Simulation summary

Within r2SCAN, ZnAu2O4 (Fddd) is found to have a mass density of 9.08 g/cm3 and an atomisation energy per atom of 3.31 eV atom⁻¹. Within r2SCAN, BaMn<sub>4</sub>FeGaAs<sub>2</sub> (P4/mmm) is found to have a compression modulus of 68 GPa. Within r2SCAN+rVV10, rock-salt SrSe is found to have a compression modulus of 47 GPa. In the lab, it shows a bulk modulus of 46.7 GPa (298 K, isothermal). Within r2SCAN+rVV10, BaCO3·H2O (Ama2) is found to have a net magnetization of 0.00 μ_B/atom. A neutral Os vacancy in Er7Os4Ag3 (P4/mmm) (Os-rich) was studied in r2SCAN, where its formation energy equals 0.64 eV. Within PBEsol, WNi<sub>12</sub>Ge<sub>3</sub> (Im-3m) is found to have a modulus of rigidity of 95 GPa and a Young modulus of 250 GPa. Within r2SCAN, ScHf<sub>3</sub>N<sub>4</sub> (Cmmm) is found to have a net magnetization of 0.00 μ_B/atom. Na<sub>2</sub>CdSnTe<sub>4</sub> (I-4) was studied in r2SCAN+rVV10, where its volume equals 37.0 Å³/atom. Within r2SCAN+rVV10, a neutral Cd vacancy in Hg2Cd6ZnTe3Se6 (Imm2) (Cd-rich) is found to have a formation energy of 2.79 eV. Within r2SCAN, Hf<sub>3</sub>Zn<sub>5</sub> (R-3m) is found to have a net magnetization of 0.32 μ_B/atom. RaSi5PN9 (Cc) was studied in r2SCAN, where its compression modulus equals 190 GPa. CuCd2AlTe4 (I-4) was studied in r2SCAN+rVV10, where its compression modulus equals 50 GPa. WB<sub>6</sub>O<sub>12</sub> (R-3) was studied in HSE06, where its computed minimum direct band gap equals 5.14 eV and its computed energy gap including spin-orbit interaction equals 4.87 eV. Within r2SCAN+rVV10, KBa2PCl2 (P63mc) is found to have a mass density of 3.41 g/cm3, an energy relative to competing phases of 20 meV atom⁻¹ and an atomisation energy per atom of 4.00 eV atom⁻¹. Within RPBE, the (0001) surface of Ca<sub>3</sub>Si<sub>8</sub>H (R-3m) (remark: on (0001), O next to Ca, H to Ca and Si) is found to have a dissociative adsorption barrier of gas-phase H<sub>2</sub>O (RPBE) of 0.39 eV, a DFT-RPBE H<sub>2</sub>O dissociation barrier relative to the adsorbed molecule of 0.73 eV and a RPBE transition-state energy for H<sub>2</sub>O dissociation of 0.39 eV. NaSbO<sub>3</sub> (R-3c) was studied in the study of doping limits (r2SCAN, against HSE06's band edges), where its n-type doping limit (E<sub>CBM</sub> − E<sub>F</sub>) equals -1.31 eV. W35C37H (P3m1) (no spin) was studied in r2SCAN, where its formation energy from the elements equals -0.07 eV atom⁻¹. MgTaRu<sub>2</sub> (Fm-3m) was studied in r2SCAN, where its volume equals 15.0 Å³/atom. AgGaTeSe (I212121) was studied in HSE06 with spin-orbit coupling, where its minimum direct gap minus fundamental gap from HSE06 with spin-orbit coupling equals 0.00 eV and its decrease in the HSE06 bandgap on including SOC equals 0.18 eV. The (210) surface of TmRhGa (Pnma) was studied in r2SCAN (remark: on (210), nearest to Rh), where its r2SCAN dissociative adsorption energy of CH<sub>4</sub> (adjacent fragments) equals 0.01 eV. Within HSE06, La<sub>2</sub>Bi<sub>4</sub>Sn<sub>6</sub>O<sub>21</sub> (Fdd2) is found to have a computed energy gap including spin-orbit interaction of 3.77 eV. CaO<sub>2</sub> (C2/c) was studied in HSE06, where its computed band-gap energy equals 5.30 eV. TaNCl (R-3m) was studied in r2SCAN+rVV10, where its mass density equals 7.96 g/cm3, its energy relative to competing phases equals 122 meV atom⁻¹, its atomisation energy per atom equals 6.18 eV atom⁻¹ and its electronic DOS g(E<sub>F</sub>) equals 0.28 per eV per atom. Within r2SCANh, Y<sub>11</sub>Ga<sub>20</sub>AlO<sub>48</sub> (C2) is found to have a computed minimum direct band gap of 4.88 eV, a mass density of 5.74 g/cm3 and an energy relative to competing phases of 29 meV atom⁻¹. Within r2SCAN, SrAlSi<sub>5</sub>O<sub>2</sub>N<sub>7</sub> (P1) is found to have a modulus of rigidity of 75 GPa and a Young modulus of 193 GPa. Within r2SCAN, Ti<sub>2</sub>Mo<sub>3</sub>Al (P-3m1) is found to have a mass density of 7.34 g/cm3, an atomisation energy per atom of 4.99 eV atom⁻¹ and an electronic DOS g(E<sub>F</sub>) of 1.425 per eV per atom. Within HSE06, as a correction to r2SCAN+rVV10, the tetragonal Rb2MgSiTe2Se2(110) surface (No. 113) is found to have an ionization energy (HSE06) of 3.58 eV and a HSE06 electron affinity of the most stable surface of 0.88 eV. SiOS3 (P1) was studied in r2SCAN+rVV10, where its formation energy from the elements equals -1.07 eV atom⁻¹. Within r2SCAN, TiW<sub>2</sub>O<sub>6</sub> (P2<sub>1</sub>/c) is found to have a modulus of rigidity of 127 GPa and a Young modulus of 330 GPa. Within r2SCAN+rVV10, D022 TaAl<sub>3</sub> is found to have a mass density of 6.98 g/cm3, an energy relative to competing phases of -119 meV atom⁻¹, an atomisation energy per atom of 5.25 eV atom⁻¹ and an electronic DOS g(E<sub>F</sub>) of 0.16 per eV per atom. When it is measured, the density is 7.02 g/cm³ (298 K) and the cohesive energy is 4.79 eV per atom (DO22, derived from heat of formation). BaGaThTaN<sub>3</sub> (Cmcm) was studied in r2SCAN, where its γ (most stable face and termination) equals 0.47 J/m2. Within r2SCAN+rVV10, RbZr<sub>4</sub>N<sub>5</sub> (R-3m) is found to have a net magnetization of 0.00 μ_B/atom.